Calculated properties

Formula  Symmetry  System  Theory  Theoretical band gap [eV]
Ru2PtNi  P4/mmm  +2.4% uniaxial strain along [100]  GGA-PBEsol  0.00